{"compound": "Ni2IrCo3", "space_group": "P2/m, #10", "method": "PBEsol", "remark": "without LO-TO splitting", "maximum zone-center phonon frequency (no LO-TO splitting) [cm⁻¹]": 291}
{"compound": "InRh2V2", "space_group": "I4/mmm, #139", "method": "MACE-MPA-0 (machine-learned potential)", "remark": "without LO-TO splitting", "maximum zone-center phonon frequency (no LO-TO splitting) [cm⁻¹]": 235}
{"compound": "ordered CsBaAs0.5Sb0.5", "space_group": "P4mm, #99", "method": "SevenNet-0 (machine-learned potential)", "remark": "doubtful: it relaxed to a cell whose proportions differ from the given one's by over 8%; without LO-TO splitting", "maximum zone-center phonon frequency (no LO-TO splitting) [cm⁻¹]": 102}
{"compound": "AlPt4Ti5", "space_group": "P4/mmm, #123", "method": "PBEsol", "remark": "without LO-TO splitting", "maximum zone-center phonon frequency (no LO-TO splitting) [cm⁻¹]": 325}
{"compound": "Ir4Zr3Ge4", "space_group": "Immm, #71", "method": "PET-OMat-S (machine-learned potential)", "remark": "without LO-TO splitting", "maximum zone-center phonon frequency (no LO-TO splitting) [cm⁻¹]": 292}
{"compound": "Ag2Rh4Sc2B", "space_group": "I4/mmm, #139", "method": "MACE-MPA-0 (machine-learned potential)", "remark": "without LO-TO splitting", "maximum zone-center phonon frequency (no LO-TO splitting) [cm⁻¹]": 532}
{"compound": "AuCuBa4Sb2", "space_group": "P4/mmm, #123", "method": "BEEF-vdW", "remark": "without LO-TO splitting", "maximum zone-center phonon frequency (no LO-TO splitting) [cm⁻¹]": 106}
{"compound": "Ni5Pt2Fe2", "space_group": "C2/m, #12", "method": "MACE-MPA-0 (machine-learned potential)", "remark": "without LO-TO splitting", "maximum zone-center phonon frequency (no LO-TO splitting) [cm⁻¹]": 268}
{"compound": "CrNb3C3", "space_group": "R3m, #160", "method": "MACE-MPA-0 (machine-learned potential)", "remark": "without LO-TO splitting", "maximum zone-center phonon frequency (no LO-TO splitting) [cm⁻¹]": 621}
{"compound": "YAl2BN4", "space_group": "P2/m", "method": "PET-OMat-S (machine-learned potential)", "remark": "without LO-TO splitting", "maximum zone-center phonon frequency (no LO-TO splitting) [cm⁻¹]": 733}
{"compound": "Ni4Co3RuGe4", "space_group": "P3m1, #156", "method": "MACE-MPA-0 (machine-learned potential)", "remark": "without LO-TO splitting", "maximum zone-center phonon frequency (no LO-TO splitting) [cm⁻¹]": 244}
{"compound": "SnAu6Pd", "space_group": "I4/mmm, #139", "method": "PET-OMat-S (machine-learned potential)", "remark": "without LO-TO splitting", "maximum zone-center phonon frequency (no LO-TO splitting) [cm⁻¹]": 131}